Calculated properties

Q: What does r2SCAN give for Rb₃Be₂PaO₆ (space group P-3m1)?
A: The formation energy is -2.71 eV per atom.

Task: estimate the r2SCAN result for Tb₁₂Os₅C₁₅ (space group P-62m).
Answer: formation energy -0.49 eV per atom